Calculated properties

## orthorhombic InSbS3 (Pnma), carriers: electrons
HSE06 with spin-orbit coupling where it matters, at 300 K results
m*_DOS,e (HSE06): 0.86 m₀

## vacancy-ordered double perovskite cesium hexachlorotellurate
HSE06 results
m*_DOS,e (HSE06): 2.05 m₀
n-type Fermi surface complexity factor Nv*K* from HSE06: 3.8
HSE06 conduction-band effective mass in the light-mass direction: 0.84 m₀
HSE06 conduction-band effective mass in the heavy-mass direction: 0.84 m₀
minimum vertical separation between the two lowest conduction bands near the CBM (HSE06): 0.64 eV
assured Fermi surface complexity factor for electrons from HSE06: 2

## trigonal CuGaSiP2S (P31)
HSE06 with spin-orbit coupling where it matters, at 300 K results
m*_DOS,e (HSE06): 1.35 m₀

## rhombohedral LaYZnGaGeAsO2 (R3m)
HSE06 with spin-orbit coupling where it matters, at 300 K results
m*_DOS,e (HSE06): 1.36 m₀

## orthorhombic Pb2I3Cl (Pmn21), carriers: electrons
HSE06 with spin-orbit coupling where it matters, at 300 K results
m*_DOS,e (HSE06): 1.43 m₀

## LiBiSe2 (R-3m)
HSE06 with spin-orbit coupling where it matters, at 300 K results
m*_DOS,e (HSE06): 0.26 m₀

## monoclinic GeSiAs2 (Pm), carriers: electrons
HSE06 with spin-orbit coupling where it matters, at 300 K results
m*_DOS,e (HSE06): 1.35 m₀

## monoclinic IrSiSe (P21/c), carriers: electrons
HSE06 with spin-orbit coupling where it matters, at 300 K results
m*_DOS,e (HSE06): 1.34 m₀